Simulation summary

F at an interstitial site (F<sub>i</sub>) in zinc-blende ZnS (space group F-43m) was studied in r²SCAN, where its distance from the F atom to its nearest neighbour, S (charge +1) equals 1.75 Å.